Calculated properties

1. Sn3CdO4 (space group Cm): PBE0@PBE calculated direct band gap 2.268 eV